Calculated properties

4H-SiC in P6<sub>3</sub>mc, #186, Os<sub>Si</sub>, 4H polytype, charge -1, spin 1/2, on the hexagonal site of Si, about Cs symmetry, nucleus: Os with 4 C at 2.00 to 2.06 Å, part of the defect and with the most spin
functional: PBEsol on HSE06 geometries
remark: transition-metal guests' couplings missed their lab check; much of the isotropic part may be the PAW potential's error; the PAW potential made test molecules' isotropic parts too large; the orbital term is left out, and may be large; the isotropic part lacks core polarization
¹⁸⁹Os isotropic hyperfine coupling constant: -21.6 MHz

GaN, Mn<sub>Ga</sub>-Ca<sub>Ga</sub> complex, charge +1, spin 1, about Cs symmetry, nucleus: Ga with 4 N at 1.93 to 2.07 Å, 3.17 Å from the atom with the most spin
functional: DD-PBE0 on HSE06 geometries
C<sub>Q</sub>(⁶⁹Ga): 29.7 MHz
site spin magnetisation (Voronoi-cell integration): 0.007 electrons

gaseous SiCl2(OSiMe3), name: dichloro(trimethylsiloxo)silicon
functional: G0W0@ωB97X-D3(BJ)//ωB97X-D3(BJ)
remark: not checked against measurements
ionisation energy of occupied level 7, counted from the highest, degenerate levels grouped: 12.9 eV
ionisation energy of occupied level 8, counted from the highest, degenerate levels grouped: 12.9 eV
ionisation energy of occupied level 9, counted from the highest, degenerate levels grouped: 13.4 eV
ionisation energy of occupied level 10, counted from the highest, degenerate levels grouped: 13.6 eV
ionisation energy of occupied level 11, counted from the highest, degenerate levels grouped: 13.9 eV
ionisation energy of occupied level 12, counted from the highest, degenerate levels grouped: 14.3 eV

a free-standing (0001) film of 6 cation layers cut from hexagonal (P-3m1) La2O3, indexed on a 3.9 × 3.9 × 6.1 Å cell, 2×2 cell, bare, doped with 2 N for O and 1 O vacancy per 53 Å² cell, dopants in the second cation layer
functional: r2SCAN on r2SCAN+rVV10 geometries
remark: not checked against measurements
solution energy with NH<sub>3</sub> consumed and H<sub>2</sub>O released: 3.999 eV per N
dopant-induced shift in the vacuum-level step ΔE<sub>vac</sub> (dopant side minus far side): -0.47 eV

bare NiAl(110), ordered monolayer of the carboxylic acid C7HF5O2 (R-COOH → RCOO* + ½ H2, R = pentafluorophenyl), 4.33 molecules per nm², 2 per cell
functional: optB88-vdW on rev-vdW-DF2 geometries
remark: not checked against measurements
average reaction energy per adsorbate (uncoated surface and gas as reference, negative = favourable): -2.29 eV

O vacancy in amorphous In–Zn–O with a cation ratio In:Zn of 1:3, site-averaged value
functional: r2SCAN + transition-state theory
remark: a learned potential made the glass; not checked against measurements
log10 rate constant (s⁻¹) at 100 °C for the lowest-barrier vacancy migration step, q = +2: 5.3

AlN, S<sub>N</sub>-Be<sub>Al</sub> complex, lowest-energy configuration for each charge state
functional: DD-r2SCAN
remark: not checked against measurements
relaxation volume of the defect with charge 0: 6.9 Å³
dE_f/dε for biaxial strain in the (001) plane, tension positive, q = 0: -148 meV/%
lowest slope of formation energy vs. tensile strain among defect orientations, uniaxial stress along [100], charge 0: -61 meV/%
strain derivative of the defect formation energy for uniaxial stress along [100] (tensile strain positive), charge state 0, maximum over defect orientations: -35 meV/%

zinc-blende GaAs in F-43m, Cl on As's site, net spin 1 μB at charge +1 and 0 μB at charge 0
functional: HISS
remark: one charge is never the lowest (negative U); such values missed their lab check
E<sub>rel</sub> (q = 0, from the q = +1 geometry): 0.68 eV

bare (110)-oriented surface of rutile-structured TiO<sub>2</sub>, C atom (in C2H5; bonded to 3 H and C) of the adsorbed product of the step ZnEt2 → ZnEt* + Et*, coverage 0.87 × 10¹⁴ cm⁻²
functional: r2SCAN ΔSCF on r2SCAN+rVV10 geometries
remark: not checked against measurements; the product may have lower forms
C 1s chemical shift with respect to C bonded to 3 H and C in diethylzinc vapor: -0.45 eV
initial-state part of the C 1s shift (relative to C bonded to 3 H and C in gaseous ZnEt2): 1.01 eV
ΔE<sub>FS</sub>(C 1s) relative to C bonded to 3 H and C in gaseous ZnEt2: -1.46 eV

Si4O5N2 on Si(001), added F atom (bonded to 1 Si at 1.58 Å; 3.9 Å into the amorphous Si4O5N2 from the interface) at an O vacancy with added F (charge -1; 2.1 Å into the amorphous Si4O5N2 from the interface) in a stack
functional: PBEsol ΔSCF on HSE06 geometries
remark: atoms' shifts narrowly missed their lab check; one small model of the interface
F 1s peak position in binding energy (zero at the Si VBM, one-point experimental calibration): 685.88 eV

cyclo-C(CH<sub>2</sub>CH<sub>3</sub>)(O)CHCCHCH adsorbed on Ir(100)
functional: RPBE//rev-vdW-DF2
remark: the same calculation in rev-vdW-DF2 missed its lab check
formation energy taking CH<sub>4</sub>(g), H<sub>2</sub>O(g) and H<sub>2</sub>(g) as reference states: 8.70 eV

β-Ga<sub>2</sub>O<sub>3</sub> in C2/m, #12, Li<sub>Ga</sub>-Ca<sub>Ga</sub> complex, charge 0, spin 1/2, on the Ga site with 4 O at a mean 1.84 Å and the Ga site with 6 O at a mean 2.00 Å, about C1 symmetry, nucleus: Ga with 5 O at 1.87 to 2.04 Å, 3.95 Å from the atom with the most spin
functional: DD-PBE0 on HSE06 geometries
C<sub>Q</sub>(⁶⁹Ga): 28.5 MHz
site spin magnetisation (Voronoi-cell integration): 0.001 electrons